Formula  Case  Functional  Remark  Mean Cl-Ga ICOHP (added Cl bonded to 1 Ga) [eV]  Mean Cl-Ga bond order ICOBI (added Cl bonded to 1 Ga)
GaN(10-10) terminated by one NH<sub>2</sub> per top Ga and one H per top N, after NH<sub>2</sub>→Cl substitution of 4.1 per nm²  0.99 nm² surface cell  r2SCAN+rVV10  from a provisional projection  -6.26  0.77